We ran r2SCAN+rVV10 on the reaction Ge2H6(g) → GeH3* + GeH3* (dissociative adsorption; GeH3 goes to the Ge atom and GeH3 to the Si atom) at two neighbouring rebonded atoms at a step's foot (bare Si and bare Ge) on otherwise H-terminated Si(001)-(2×1) with rebonded SB steps (lateral cell area of 4.73 nm²) and found that its R(Ge-Ge) in the transition-state geometry, new bond is 2.73 angstrom, its transition-state interatomic distance of the Ge–Si bond made in the reaction is 3.08 angstrom, its TS bond length of the Ge–Ge bond that is cleaved is 2.58 angstrom and its lower bound on the imaginary mode frequency at the first-order saddle point is 161 cm^-1.